{"compound": "In-Bi compound InBi", "space_group": "#216", "method": "HSE", "density of states within about 0.4 eV of the Fermi level [states/eV per atom]": 0.065}
{"compound": "Ta-Nb-Mo compound Ta₂NbMo₃", "space_group": "#123", "method": "MS0", "density of states within about 0.4 eV of the Fermi level [states/eV per atom]": 0.686}
{"compound": "AlB2-type YB₂", "method": "LDA+SOC", "density of states within about 0.4 eV of the Fermi level [states/eV per atom]": 0.353}
{"compound": "IrSn2", "space_group": "Fm-3m", "method": "optB86b-vdW", "density of states within about 0.4 eV of the Fermi level [states/eV per atom]": 0.454}
{"compound": "Li-Zn-Al compound Li₂Zn₃Al", "space_group": "#166", "method": "vdW-DF2", "density of states within about 0.4 eV of the Fermi level [states/eV per atom]": 0.309}
{"compound": "Pt-Pd-Ni compound PtPdNi₄", "space_group": "#216", "method": "WC", "density of states within about 0.4 eV of the Fermi level [states/eV per atom]": 1.724, "spin polarisation near the Fermi level [%]": -52.49, "largest spin moment on one atom [μB]": 0.694}
{"compound": "La2HfZrGe2", "space_group": "C2/m", "method": "r2SCAN+SOC", "density of states within about 0.4 eV of the Fermi level [states/eV per atom]": 1.173}
{"compound": "ZrV₃B₈ (zirconium vanadium boride)", "space_group": "#191", "method": "r²SCAN", "density of states within about 0.4 eV of the Fermi level [states/eV per atom]": 0.337}
{"compound": "HfTi2CN", "space_group": "Imm2", "method": "r²SCAN", "density of states within about 0.4 eV of the Fermi level [states/eV per atom]": 0.394, "highest zone-centre vibration of the computed cell [cm⁻¹]": 659.3, "energy of mixing from HfTi2N2 and HfTi2C2 in the Immm structure [meV/atom]": -27.32}
{"compound": "PdAuIn2", "space_group": "Immm", "method": "LDA", "density of states within about 0.4 eV of the Fermi level [states/eV per atom]": 0.263}
{"compound": "ordered Ta₀.₅Nb₂.₅Ru", "space_group": "#139", "method": "HISS", "density of states within about 0.4 eV of the Fermi level [states/eV per atom]": 0.402, "energy of mixing from Ta3Ru and Nb3Ru in the P4/mmm structure [meV/atom]": 10.01}
{"compound": "Ti-Pd-Zn compound TiPdZn₂", "space_group": "#44", "method": "WC", "density of states within about 0.4 eV of the Fermi level [states/eV per atom]": 0.496}
{"compound": "Hf3Sn", "space_group": "Pm-3n", "method": "GGA-PBEsol", "density of states within about 0.4 eV of the Fermi level [states/eV per atom]": 1.101}
{"compound": "Ti-Mo-Ni-Pt compound Ti₈Mo₂NiPt", "space_group": "#139", "method": "AM05", "density of states within about 0.4 eV of the Fermi level [states/eV per atom]": 1.284}
{"compound": "Nb-Pd compound NbPd₂", "space_group": "#12", "method": "rVV10", "density of states within about 0.4 eV of the Fermi level [states/eV per atom]": 0.645}
{"compound": "ordered ZrHfSi₀.₂₅Ge₀.₇₅", "space_group": "#107", "system": "constrained to the Zr₄Ti₄SiGe₃ lattice", "method": "TM", "density of states within about 0.4 eV of the Fermi level [states/eV per atom]": 0.619}